Simulation summary

With transition-state theory on rev-vdW-DF2//r²SCAN+rVV10, we obtain for the reaction Ru(tmm)(CO)3 → Ru(tmm)(CO)3* (between the inhibitors; Ru(tmm)(CO)3 = tricarbonyl(trimethylenemethane)ruthenium) at a full inhibitor layer of (dimethylamino)trimethylsilane (bound by SiMe3(NMe2) → SiC5H14N* + ½ H2; 2.0 per nm²) on pristine Mo(110) (1.54 nm² cell, gas at 10 Pa) (remark: not checked against measurements; from a constrained structure, not a true saddle; its electronic state is in doubt; the inhibitors move aside, over an unknown barrier; the top may be a constrained point on the way into the layer; with estimated vibrations) a Arrhenius activation energy of the reaction from the adsorbed state (250 °C) of 0.44 eV and a log10 of the rate constant of the reaction from the adsorbed state in s⁻¹ (250 °C) of 6.7.
With transition-state theory on rev-vdW-DF2//r²SCAN+rVV10, we obtain for the reaction C6H5* + H2O → C6H6 + OH* at a full inhibitor layer of C6H6 (bound by C6H6 → C6H5* + ½ H2; 2.7 per nm²) on bare W(110) (1.48 nm² cell, gas at 10 Pa) (remark: r2SCAN+rVV10 missed its lab check on layers' densities and losses; includes a rearrangement of the surface) a Arrhenius activation energy of the reaction from the adsorbed state (250 °C) of 0.01 eV and a log10 of the rate constant of the reaction from the adsorbed state in s⁻¹ (250 °C) of 12.7.
With transition-state theory on r²SCAN+rVV10, we obtain for the reaction O-H* + InMe3 → O-InMe2* + CH4 (InMe3 = trimethylindium) at a full inhibitor layer of (dimethylamino)trimethylsilane (bound by SiMe3(NMe2) + H* → SiC3H9* + C2H7N; 2.5 per nm²) on amorphous HfO2 surface with an OH density of 6.7 nm⁻² (1.19 nm² cell, gas at 10 Pa) (remark: not checked against measurements; one patch of a glass that a learned potential made; with estimated vibrations) a Arrhenius activation energy of the reaction from the adsorbed state (250 °C) of 0.51 eV, a log10 of the prefactor of the reaction from the adsorbed state in s⁻¹ (250 °C) of 13.2, a log10 of the rate constant of the reaction from the adsorbed state in s⁻¹ (250 °C) of 8.3, a log10 of the reverse rate constant in s⁻¹ (250 °C) of 2.0 and a log10 of the reaction probability per collision (250 °C) of -5.6.
Calculations on the reaction [C5H4N]* + Ru(PhEt)(Et-chd) → [C5H4N]Ru(PhEt)* + Et-chd (Ru(PhEt)(Et-chd) = (1-ethyl-1,4-cyclohexadiene)(ethylbenzene)ruthenium) at a full inhibitor layer of pyridine (bound by pyridine → C5H4N* + ½ H2; 4.7 per nm²) on bare Cu(111) (1.48 nm² cell, gas at 10 Pa) with transition-state theory on rev-vdW-DF2//r²SCAN+rVV10 (remark: not checked against measurements; a surface atom is drawn up, over an unknown barrier; from a constrained structure, not a true saddle; with estimated vibrations) yield a Arrhenius activation energy of the reaction from the adsorbed state (250 °C) of 3.49 eV, a log10 of the rate constant of the reaction from the adsorbed state in s⁻¹ (250 °C) of -17.8 and a log10 of the reaction probability per collision (250 °C) of -32.1.
Calculations on the reaction C2H3O2* + HCl → AcOH + Cl* at a full inhibitor layer of acetic acid (bound by AcOH + OH* → C2H3O2* + H2O; 0.7 per nm²) on methylated amorphous SiO2 (a model of SiOCH), with 2.8 Si-CH3 and 1.4 OH per nm² (1.45 nm² cell, gas at 10 Pa) with transition-state theory on optB88-vdW//r²SCAN+rVV10 (remark: r2SCAN+rVV10 missed its lab check on layers' densities and losses; a higher saddle may lie on the way; one patch of a glass that a learned potential made; the saddle covers only part of the step; the slab may have a lower form) yield a Arrhenius activation energy of the reaction from the adsorbed state (250 °C) of 0.74 eV, a log10 of the rate constant of the reaction from the adsorbed state in s⁻¹ (250 °C) of 3.4, a log10 of the reverse rate constant in s⁻¹ (250 °C) of 4.6 and a log10 of the reaction probability per collision (250 °C) of -8.0.
With transition-state theory on rev-vdW-DF2//r²SCAN+rVV10, we obtain for the reaction Ru(tmm)(CO)3 → Ru(tmm)(CO)2* + CO* (Ru(tmm)(CO)3 = tricarbonyl(trimethylenemethane)ruthenium) at a full inhibitor layer of diethyl sulfide (bound by Et2S → C2H5S* + C2H5*; 2.2 per nm²), less one molecule per cell, on clean (100)-oriented TiN surface (1.78 nm² cell, gas at 10 Pa) (remark: not checked against measurements; from a constrained structure, not a true saddle; with estimated vibrations) a Arrhenius activation energy of the reaction from the adsorbed state (250 °C) of 0.64 eV, a log10 of the rate constant of the reaction from the adsorbed state in s⁻¹ (250 °C) of 6.9, a log10 of the reverse rate constant in s⁻¹ (250 °C) of 7.4 and a log10 of the forward rate per site in s⁻¹, ignoring the reverse reaction (250 °C) of 0.5.
With transition-state theory on HSE06-D3(BJ)//r²SCAN+rVV10, we obtain for the reaction [C4H9S]* + HfCl4 → Cl* + [C4H9S]HfCl3 at a full inhibitor layer of butanethiol (bound by BuSH + NH2* → C4H9S* + NH3; 3.4 per nm²) on dimerized Si(100)-(2×1) slab bearing one NH2 per dimer along one side of the row and one H per dimer along the other (1.18 nm² cell, gas at 10 Pa) (remark: not checked against measurements; an unconfirmed saddle; with estimated vibrations) a Arrhenius activation energy of the reaction from the adsorbed state (250 °C) of 1.44 eV, a log10 of the rate constant of the reaction from the adsorbed state in s⁻¹ (250 °C) of -0.8, a log10 of the reverse rate constant in s⁻¹ (250 °C) of 6.9 and a log10 of the reaction probability per collision (250 °C) of -7.8.
Calculations on the reaction [C4H9S]* + Hf(NMe2)4 → NMe2* + [C4H9S]Hf(NMe2)3 (Hf(NMe2)4 = tetrakis(dimethylamido)hafnium) at a full inhibitor layer of butanethiol (bound by BuSH → C4H9S* + ½ H2; 7.0 per nm²), less one molecule per cell, on pristine Rh(111) (0.99 nm² cell, gas at 10 Pa) with transition-state theory on rev-vdW-DF2//r²SCAN+rVV10 (remark: not checked against measurements; a surface atom is drawn up, over an unknown barrier; an inhibitor lifts off the surface, over an unknown barrier; from a constrained structure, not a true saddle; its electronic state is in doubt; r2SCAN+rVV10's magnetism here may be an artefact; the reference layer relaxed to a lower form; with estimated vibrations) yield a Arrhenius activation energy of the reaction from the adsorbed state (250 °C) of 3.69 eV, a log10 of the rate constant of the reaction from the adsorbed state in s⁻¹ (250 °C) of -27.1 and a log10 of the reaction probability per collision (250 °C) of -41.7.
With transition-state theory on HSE06-D3(BJ)//r²SCAN+rVV10, we obtain for the reaction MoOF3* + H2 → MoHOF2* + HF on amorphous WO3 with 4.1 OH/nm² (native-oxide model for W) after O-H* + MoOF4 → O-MoOF3* + HF (1.46 nm² cell, gas at 10 Pa) (remark: not checked against measurements; one patch of a glass that a learned potential made; the precursor's own reaction is doubtful) a Arrhenius activation energy of the reaction from the adsorbed state (250 °C) of 1.36 eV, a log10 of the rate constant of the reaction from the adsorbed state in s⁻¹ (250 °C) of -2.9, a log10 of the reverse rate constant in s⁻¹ (250 °C) of 10.4, a Arrhenius activation energy of desorption of the gaseous product (250 °C) of 0.33 eV, a log10 of the rate constant of desorption of the gaseous product in s⁻¹ (250 °C) of 12.0 and a log10 of the reaction probability per collision (250 °C) of -15.9.
Calculations on the reaction Ru(dmbd)(CO)3 → Ru(dmbd)(CO)2* + CO (Ru(dmbd)(CO)3 = tricarbonyl(2,3-dimethylbutadiene)ruthenium) on amorphous InGaZnO4 surface with an OH density of 6.9 nm⁻² (1.16 nm² cell, gas at 10 Pa) with transition-state theory on HSE06-D3(BJ)//r²SCAN+rVV10 (remark: r2SCAN+rVV10 missed its lab check on sticking probabilities; one patch of a glass that a learned potential made; the slab has a lower form) yield a Arrhenius activation energy of the reaction from the adsorbed state (250 °C) of 1.64 eV, a log10 of the rate constant of the reaction from the adsorbed state in s⁻¹ (250 °C) of -3.1, a log10 of the reverse rate constant in s⁻¹ (250 °C) of 6.2 and a log10 of the reaction probability per collision (250 °C) of -13.0.
Calculations on the reaction RuO4 → RuO3* + O* on pristine Ru(10-10) (0.92 nm² cell, gas at 10 Pa) with transition-state theory on optB88-vdW//r²SCAN+rVV10 (remark: r2SCAN+rVV10 missed its lab check on sticking probabilities; a bond of the adsorbed molecule is much longer than in the gas; a higher saddle may lie on the way; its electronic state is in doubt; other bonds change too; r2SCAN+rVV10's magnetism here may be an artefact) yield a Arrhenius activation energy of the reaction from the adsorbed state (250 °C) of 0.54 eV, a log10 of the rate constant of the reaction from the adsorbed state in s⁻¹ (250 °C) of 8.0 and a log10 of the forward rate per site in s⁻¹, ignoring the reverse reaction (250 °C) of 4.3.
With transition-state theory on optB88-vdW//r²SCAN+rVV10, we obtain for the reaction Hf(OiPr)4 → C12H27HfO4* + H* (by C-H scission; Hf(OiPr)4 = tetraisopropoxohafnium) on bare Co(0001) (1.47 nm² cell, gas at 10 Pa) (remark: r2SCAN+rVV10 missed its lab check on sticking probabilities; with estimated vibrations) a Arrhenius activation energy of the reaction from the adsorbed state (250 °C) of 0.77 eV, a log10 of the rate constant of the reaction from the adsorbed state in s⁻¹ (250 °C) of 5.9, a log10 of the reverse rate constant in s⁻¹ (250 °C) of 8.1 and a log10 of the reaction probability per collision (250 °C) of 0.0.
Calculations on the reaction N-H* + Hf(NMe2)4 → N-Hf(NMe2)3* + HNMe2 (Hf(NMe2)4 = tetrakis(dimethylamido)hafnium) at a full inhibitor layer of pinacolborane (bound by HBpin + H* → BC6H12O2* + H2; 1.7 per nm²), less one molecule per cell, on non-crystalline Si3N4 with 4.3 surface NH2 and 4.3 surface NH per square nanometer (1.16 nm² cell, gas at 10 Pa) with transition-state theory on optB88-vdW//r²SCAN+rVV10 (remark: not checked against measurements; crowded by its periodic images; its edge-sharing tetrahedra may be unusually reactive; one patch of a glass that a learned potential made; the slab has a lower form; with estimated vibrations) yield a Arrhenius activation energy of the reaction from the adsorbed state (250 °C) of 0.22 eV and a log10 of the rate constant of the reaction from the adsorbed state in s⁻¹ (250 °C) of 10.9.
Calculations on the reaction O-H* + Hf(NMe2)4 → O-Hf(NMe2)3* + HNMe2 (Hf(NMe2)4 = tetrakis(dimethylamido)hafnium) at a full inhibitor layer of 3-hexyne (bound by hexyne → C6H10*; 0.6 per nm²) on amorphous RuO2 film on Ru(0001) bearing 3.8 OH/nm² (model of the native oxide on Ru) (1.57 nm² cell, gas at 10 Pa) with transition-state theory on rev-vdW-DF2//r²SCAN+rVV10 (remark: not checked against measurements; an unconfirmed saddle; its electronic state is in doubt; one patch of a glass that a learned potential made; with estimated vibrations) yield a Arrhenius activation energy of the reaction from the adsorbed state (250 °C) of 0.65 eV, a log10 of the rate constant of the reaction from the adsorbed state in s⁻¹ (250 °C) of 6.8, a log10 of the reverse rate constant in s⁻¹ (250 °C) of 4.6 and a log10 of the reaction probability per collision (250 °C) of 0.0.
With transition-state theory on rev-vdW-DF2//r²SCAN+rVV10, we obtain for the reaction O-H* + HfCl4 → O-HfCl3* + HCl at a full inhibitor layer of acetic acid (bound by AcOH + OH* → C2H3O2* + H2O; 4.5 per nm²), less one molecule per cell, on hydroxylated m-ZrO2(-111) with 4.5 bridging OH/nm² (1.33 nm² cell, gas at 10 Pa) (remark: not checked against measurements; with estimated vibrations) a Arrhenius activation energy of the reaction from the adsorbed state (250 °C) of 0.67 eV, a log10 of the rate constant of the reaction from the adsorbed state in s⁻¹ (250 °C) of 6.7, a log10 of the reverse rate constant in s⁻¹ (250 °C) of 10.3, a Arrhenius activation energy of desorption of the gaseous product (250 °C) of 0.51 eV, a log10 of the rate constant of desorption of the gaseous product in s⁻¹ (250 °C) of 10.2 and a log10 of the reaction probability per collision (250 °C) of 0.0.
With transition-state theory on ωB97M-V//r²SCAN+rVV10, we obtain for the reaction [C8H19O3P]* + Mo(CO)6 → [C8H19O3P]Mo(CO)5* + CO at a full inhibitor layer of octylphosphonic acid (bound by OctPO3H2 → OctPO3H2*; 4.5 per nm²) on amorphous Al2O3 with 7.2 OH per nm² (1.11 nm² cell, gas at 10 Pa) (remark: not checked against measurements; from a constrained structure, not a true saddle; one patch of a glass that a learned potential made; the reference layer relaxed to a lower form; the slab has a lower form; with estimated vibrations) a Arrhenius activation energy of the reaction from the adsorbed state (250 °C) of 4.93 eV, a log10 of the rate constant of the reaction from the adsorbed state in s⁻¹ (250 °C) of -35.3 and a log10 of the reaction probability per collision (250 °C) of -47.3.